Computed values

* YTaN2 (#62): r2SCAN reflectivity at 450 nm 36 %, reflectivity at 550 nm 45 %, reflectivity at 633 nm 50 %, reflectivity at 650 nm 50 %
* CaAuIn2 (#63): r2SCAN imaginary part of the interband dielectric function at 0.5 eV 36, imaginary part of the interband dielectric function at 0.75 eV 38, imaginary part of the interband dielectric function at 1 eV 30, imaginary part of the interband dielectric function at 1.25 eV 27, imaginary part of the interband dielectric function at 1.5 eV 27, imaginary part of the interband dielectric function at 2 eV 21
* Mn3VI8 (R-3m): HSE06 theoretical smallest valence-to-conduction band separation at the same k-point 3.14 eV, theoretical band-gap energy (incl. SOC) 2.99 eV
* LaAg2GaAl (P4/nmm): r2SCAN EFG tensor eigenvalue Vzz for La 5.20 ×10²¹ V/m², La quadrupolar asymmetry parameter ηQ 0.00, La quadrupolar coupling magnitude 25.9 MHz, highest pure quadrupole resonance frequency of lanthanum 5.55 MHz, EFG tensor eigenvalue Vzz for Ga -5.49 ×10²¹ V/m², Ga quadrupolar asymmetry parameter ηQ 0.00
* GdI3·9H2O (#59): HSE06 theoretical smallest valence-to-conduction band separation at the same k-point 5.34 eV, theoretical band-gap energy (incl. SOC) 4.94 eV
* SrLaAg2 (#123): r2SCAN imaginary part of the interband dielectric function at 0.5 eV 36, imaginary part of the interband dielectric function at 0.75 eV 46, imaginary part of the interband dielectric function at 1 eV 23, imaginary part of the interband dielectric function at 1.25 eV 15, imaginary part of the interband dielectric function at 1.5 eV 11, imaginary part of the interband dielectric function at 2 eV 9.7
* Ta3Nb2Pt (P4/mmm): r2SCAN real part of the dielectric function at 633 nm -8.9, ε2 at 633 nm 24
* C11H9F2NO3 (#4): r2SCAN+rVV10 C11 22.4 GPa, C12 10.8 GPa, C13 13.4 GPa, C22 17.6 GPa, C23 11.8 GPa, C33 19.2 GPa